Computed values

With DFT (r2SCAN), we obtain for a C interstitial (C_i) in tetragonal Ru2Al3 intermetallic (space group I4/mmm, #139) (under 1 bar each of CH4 and H2, if no compound forms) (remark: not checked against measurements) a log10 of the carbon solubility (atoms per host atom) at 100 °C of -31.8, a log10 of the carbon solubility (atoms per host atom) at 400 °C of -15.5 and a log10 of the carbon solubility (atoms per host atom) at 800 °C of -7.7. Calculations on the Ga-Y pair (GaHf–YZr) in hafnium zirconium oxide (HfZrO4) (space group Pc, #7) (polar orthorhombic phase, Hf and Zr in alternate (001) planes, charge 0, atom: Y with 8 O at 2.17 to 3.00 Å, part of the defect) with PBEsol ΔSCF on r2SCAN geometries (remark: such values missed their lab check, which had only other elements) yield an Y 3d BE shift referenced to the yttrium-on-hafnium defect with charge -1 of 0.27 eV. Calculations on a Cr substitutional on Si (CrSi) in zinc-blende SiGe (an ordered alloy, charge -1, spin 3/2, about C3v symmetry, nucleus: Si with 4 Ge at 2.37 to 2.41 Å, 3.87 Å from the atom with the most spin, mean of 3 alike) with r2SCAN on HSE06 geometries (remark: may be spin-contaminated) yield a spin density integrated over the atom's Voronoi cell of -0.001 electrons. Calculations on the reaction Ta(CH3)3Cl2* → Ta(CH2)(CH3)2Cl2* + H* on Si-terminated TaSi2(10-12) precovered with 3.9 N(CH3)2 per nm² (1.53 nm² cell) with r2SCAN+rVV10//rev-vdW-DF2 (remark: the same calculation in rev-vdW-DF2 missed its lab check on clean surfaces' barriers; the surface itself rearranges; the layer rearranges into a higher form than its reference, and a lower one may exist; getting through the layer probably has a higher barrier) yield an E_a from the adsorbed reactant of 1.67 eV and an E_TS − E(gas-phase reactant) of 1.11 eV.